an O vacancy near the interface of SiO2 on Si0.5Ge0.5(001) strained to Si (2.1 Å into the amorphous SiO2 from interface 2, at a site bonded to 2 Si) was studied in TASK (remark: one site in one model; shallow levels aren't counted), where its stable charge state q for E$_F$ anywhere in the Si$_{0.5}$Ge$_{0.5}$ band gap equals 0.00 e.